Calculated properties

Compound; Symmetry; Method; ρ_calc [g/cm^3]; Decomposition energy (negative if stable) [meV per atom]; Cohesive energy of the solid [eV/atom]; DOS at EF [per eV per atom]
Mo3Ir; Pm-3n; DFT (r2SCAN); 13.00; 72; 6.08; 1.09